Calculated properties

* 4H-SiC [P6_3mc, no. 186], N–O complex (N_i–O_i), polytype 4H, defect charge 0, total spin 1/2, point group close to Cs: DD-PBE0 on HSE06 geometries (remark: this charge is never the stable one) spin population summed over all C atoms 0.38 electrons, spin population summed over all N atoms 0.34 electrons, spin population summed over all O atoms 0.08 electrons, spin population summed over all Si atoms 0.19 electrons